Simulation summary

Within vdW-DF3-opt1, Sr2BaSb2 (P-3m1) is found to have a formation energy of -1.10 eV/atom.
Within MACE-MPA-0+D3(BJ) (machine-learned potential), Zn5MgTe2Se4 (Cm) is found to have a formation energy of -0.63 eV/atom.
LuInRb2S4 (P2/m) was studied in DFT (r2SCAN), where its formation energy equals -1.61 eV/atom.
Within DFT (LDA), ordered Pt4PdZn0.5Hg0.5 (I4/mmm) (remark: doubtful: it includes the strain energy of another functional's geometry) is found to have a formation energy of -0.07 eV/atom.